YNbRu2 in P4/mmm
functional: r2SCAN
main component Vzz of the EFG tensor at Ru: 1.97 ×10²¹ V/m²
EFG asymmetry (Ru): 0.00
magnitude of CQ(Ru): 21.9 MHz
highest NQR transition frequency for Ru: 6.57 MHz

Ba2PbThO6 in P2_1/c
functional: r²SCAN + spin-orbit coupling
hole-band spin splitting: 0.00 meV
valence-band spin-splitting strength αv: 0.00 eV Å
conduction-band spin splitting: 0.00 meV
conduction-band spin-splitting constant α: 0.00 eV Å